{"formula": "rearranged form of fluorinated wurtzite ZnO(10-10), with F", "case": "recoil ejection of F from the surface, kick along the outward normal to the F atom, which has 2 F-Zn bonds to the surface and is outermost, 1.34 nm² cell at 0 K, one trajectory after a recoil of 6.042 eV", "xc": "r²SCAN molecular dynamics", "peak magnitude of the restoring force acting on the F recoil [eV/Å]": 3.02, "height of the F atom above its initial position when the force peaks [Å]": 0.63, "off-normal flight angle at the point of F escape [deg]": 2, "lateral translational energy of F upon detachment from the surface [eV]": 0.00, "total kinetic energy of the slab atoms at the moment the F comes clear [eV]": 0.26, "maximum displacement magnitude among slab atoms when the F recoil has just cleared the surface [Å]": 0.47}
{"formula": "diamond-cubic Ge", "case": "vacancy–hydrogen complex (V_{Ge}–Hᵢ), lattice parameters fixed at measured values, defect charge -2, total spin 1/2, approximate point group Cs", "xc": "DD-PBE0 on HSE06 geometries", "remark": "probably depends on the cell's size; sensitive to the k-mesh", "total net spin on germanium atoms [electrons]": 0.98, "total net spin on hydrogen atoms [electrons]": 0.02}
{"formula": "gaseous Ga(CF3)", "case": "name: (trifluoromethyl)gallium", "xc": "G0W0@ωB97X-D3(BJ)//ωB97X-D3(BJ)", "remark": "not checked against measurements", "binding energy of occupied level 8 counted down from the HOMO, degenerate levels counted once [eV]": 22.6, "binding energy of occupied level 9 counted down from the HOMO, degenerate levels counted once [eV]": 27.3, "binding energy of occupied level 10 counted down from the HOMO, degenerate levels counted once [eV]": 37.2, "binding energy of occupied level 11 counted down from the HOMO, degenerate levels counted once [eV]": 39.6}
{"formula": "gas-phase dissociative electron attachment e⁻ + Co(iPr-amd)2 → Co(iPr-amd) + iPr-amd⁻", "case": "iPr-amd: N,N'-diisopropylacetamidinato", "xc": "r²SCAN-D4//ωB97X-D3(BJ)", "remark": "not checked against measurements", "thermochemical reaction threshold ΔE(0 K) [eV]": 2.32}
{"formula": "cubic Ir(210)", "sg": "Fm3̄m", "case": "off-cut from (110), not reconstructed", "xc": "r²SCAN+rVV10 on rescaled PBEsol geometries", "remark": "not checked against measurements", "surface energy [J/m²]": 3.71}
{"formula": "hexagonal TaN", "sg": "P6̄m2", "case": "Ge in solid solution, element-rich limits at μi = μi(pure element) or where a vacancy formation energy reaches zero, other compounds neglected", "xc": "RPBE on r²SCAN geometries", "remark": "the same calculation in r2SCAN missed its lab check; may not be converged with the cell's size; this route is in doubt", "Q (V_N mechanism, equilibrium, Ta-rich, from the most stable site) [eV]": 6.04, "activation energy for N-vacancy-mediated diffusion at equilibrium under N-rich conditions, referenced to the most stable site [eV]": 11.71}
{"formula": "elementary step CHCHCCCH* → C₂H₂* + CHCC* on CoSi₂(110) with mixed Co/Si termination", "xc": "optB88-vdW//rev-vdW-DF2", "remark": "not checked against measurements; the surface itself rearranges", "ΔrE for separately adsorbed species [eV]": 0.31}
{"formula": "product complex of the gas-phase reaction MoO2(acac)2 + SiH(NH2)3 → MoH(O)2(acac) + Si(NH2)3(OC(CH3)(CHC(O)(CH3)))", "case": "singlet; second reactant: a molecular model of a hydride on nitride; surface modeled: silicon nitride; acac: acetylacetonate", "xc": "r²SCAN-D4//ωB97X-D3(BJ)", "remark": "not checked against measurements", "enthalpy relative to the separated reactants at 298 K [kJ mol⁻¹]": -25.0}
{"formula": "polar orthorhombic (Pca21) ZrO₂ with Ce on 12.5% of the cation sites", "case": "εxx = εyy = 0% referred to the polar phase's (111) plane, this phase's own lowest-energy orientation, one SQS realization, Zr₂₈Ce₄O₆₄", "xc": "r²SCAN+rVV10", "effective coordination number of Ce": 6.8, "mean bond length around Ce [Å]": 2.273, "effective coordination number of Zr": 6.7, "mean bond length around Zr [Å]": 2.151, "effective coordination number of O": 3.4, "mean bond length around O [Å]": 2.161}
{"formula": "non-crystalline Ga-Zn oxide of metal composition Ga:Zn = 1:1", "case": "O atom (neighbours Ga at 1.90 Å (which has 4 O), Ga at 1.97 Å (5 O), Zn at 2.01 Å (4 O), Zn at 2.12 Å (5 O)), no defects, quench no. 2, restructured to lower energy, spectral broadening 1 eV, energy calibration based on the experimental peak position of ZnO", "xc": "r²SCAN with a full core hole", "remark": "such values missed their lab check; a learned potential made the glass", "oxygen K-edge XAS onset (0.25 Mb cross-section threshold) [eV]": 532.87, "intensity-weighted mean energy of the O K-edge absorption (528–548 eV) [eV]": 538.63, "O K-edge XANES peak energy (peak 1 of 3) [eV]": 535.0, "absorption peak position E_peak at the O K edge (peak 2 of 3) [eV]": 537.6, "position of the 3rd of 3 oxygen K-edge X-ray absorption peaks [eV]": 544.6}
{"formula": "wurtzite GaN", "case": "magnesium–manganese complex (Mg_{Ga}–Mn_{Ga}), ground-state configuration in each charge state", "xc": "HSE06", "remark": "not checked against measurements", "relaxation volume ΔV_rel of the -1 charge state, Fermi energy at the valence band edge [Å3]": 4.4, "relaxation volume at charge -1, Fermi level at the bottom of the conduction band [Å3]": -1.7, "formation energy shift per percent of tensile biaxial (001) strain, q = -1, at EF = EV [meV/%]": -112, "strain derivative of the defect formation energy for uniaxial stress along [100] (tensile strain positive), charge state -1, EF at the VBM, minimum over defect orientations [meV/%]": -53, "strain coefficient of the formation energy (tension positive) for uniaxial loading along [100] with free lateral relaxation, most positive over orientations, charge -1, Fermi level at EV [meV/%]": -30}
{"formula": "monoclinic As₂Se₃", "sg": "P2₁/c", "case": "carbon-for-selenium substitution (C_{Se}), 4e site, 2 × As at avg. 2.41 Å, most favorable growth limit for this defect, Δμ(C) = 0 eV, Δμ(Se) = -0.23 eV vs. the elements", "xc": "r²SCAN+rVV10 with HSE06 band edges", "remark": "a lower state may be missing; not checked against measurements", "defect formation energy ΔHD,q (q = +2, EF = EV) [eV]": 2.57, "defect formation energy ΔHD,q (q = +1, EF = EV) [eV]": 3.47}